DFT results

Formula  Space group  System  Functional  Remark  Result
gas-phase ligand exchange between MoOCl4 and AlH3 to form MoH(O)Cl3 and AlH2Cl  -  -  ωB97X-D3(BJ) (ωB97X-V for some structures)  -  molar entropy of the transition structure for elementary step 2 of 2 on the singlet PES relative to the separated reactants (298 K, 1 bar) -141.0 J/(mol K); zero-point energy contribution to the transition-state enthalpy relative to the separated reactants (singlet pathway, step 2 of 2) 10.6 kJ mol⁻¹
4H-carborundum  P6_3mc  V_Si-mediated Ge_Si diffusion, path: the lowest for long-range travel, charge 0  PBEsol  a rival form or path lies close; the pair may not be bound; the supercell may bias an open shell's anisotropy; not checked against measurements  ΔP_min, lowest principal value of the transition-state elastic dipole tensor less the orientational average of the ground-state one (P > 0 for expansion) 4.8 eV; intermediate principal value of the saddle-point elastic dipole tensor relative to the orientation-averaged ground state (positive = expansive) 6.4 eV; maximum eigenvalue of the elastic dipole difference P_saddle − ⟨P_gs⟩, with ⟨ ⟩ the average over orientations (positive = expansive) 30.1 eV
NiSi2  Fm-3m  P on Si's site  RPBE  not checked against measurements  defect relaxation volume 1.4 Å3; strain derivative of the formation energy under tensile biaxial strain in the (001) plane -7 meV/%; dE_f/dε (uniaxial stress ∥ [100], tensile ε > 0) -2 meV/%
bare TiN(100)  -  bis(cyclopentadienyl)ruthenium adsorbed on a full inhibitor layer of pyridine (bound by pyridine → C5H4N* + ½ H2; 4.5 per nm²), 1.78 nm² cell  transition-state theory on rev-vdW-DF2//r2SCAN+rVV10  not checked against measurements; with estimated vibrations  Arrhenius activation energy of molecular desorption at 250 °C 0.42 eV; log10(k_des/s⁻¹) for molecular desorption at 150 °C 11.2; log10(k_des/s⁻¹) for molecular desorption at 250 °C 12.2; log10(k_des/s⁻¹) for molecular desorption at 350 °C 12.9
the gas-phase ligand exchange AlH(CH3)2 + BH3 → AlH2(CH3) + BH2CH3  -  -  ωB97X-D3(BJ)  -  newly formed Al–H bond distance in product 1 1.59 angstrom; BO_Mayer(Al–H) of the new bond in product 1 0.95; Hirshfeld charge q(Al) in the first product 0.52 e; B-C distance (new bond, second product) 1.56 angstrom; Mayer bond order between the newly bonded B and C atoms in the second product 1.16; Hirshfeld partial charge q(B) in the second product 0.18 e
the reaction Mo(NH2)F3* → Mo(NH)F3* + H* on Mo/N-terminated β-Mo2N(001)  -  -  r2SCAN+rVV10//rev-vdW-DF2  this method puts whole depositions too far uphill; may include the slab's own magnetism  reaction energy with each species adsorbed separately 0.12 eV
gas-phase dissociation NC4H8 → C4H7N (SMILES C1=NCCC1) + H  -  parent molecule: the neutral radical of the pyrrolidino ligand  r2SCAN-D4//ωB97X-D3(BJ)  not checked against measurements  dissociation energy at 0 K 1.46 eV
loss of one F atom from adsorbed RuOF to the Ru(0001) surface, leaving RuO* and F*, at an iodine precoverage of 5.9 atoms per nm²  -  surface cell area 1.02 nm²  RPBE//rev-vdW-DF2  this method puts whole depositions too far uphill  reaction energy with each species adsorbed separately -0.25 eV